DFT results

Compound, System, Functional, Remark, Result
"indium gallium oxide (amorphous, 2 In per 1 Ga)", "Ga atom (bonded to 4 O; 3.52 Å from the defect) at an O vacancy holding one H (charge -1; as H on metal; the missing O was bonded to 1 In and 2 Ga; nearest metals In at 1.5 Å, Ga at 2.1 Å, Ga at 2.1 Å, In at 3.2 Å and Ga at 3.4 Å)", LAK on r2SCAN geometries, "such values missed their lab check; a learned potential made the glass; the structure isn't a minimum in HSE06; it may ionize in a larger cell; metals trap two of the electrons, and in HSE06 such forms are almost never as stable as charge +1; the sign means little, as η is near 1", C_Q(⁷¹Ga) -21.5 MHz
"H adatom on I-precovered, Al-terminated RuAl(100) (5.6 I/nm²)", supercell area of 1.07 nm², optB88-vdW//rev-vdW-DF2, the same calculation in rev-vdW-DF2 missed its lab check on clean surfaces, "ΔE_form, H2(g) reference -0.15 eV; coverage-induced change in adsorption energy from the clean surface (positive if weaker) 0.10 eV"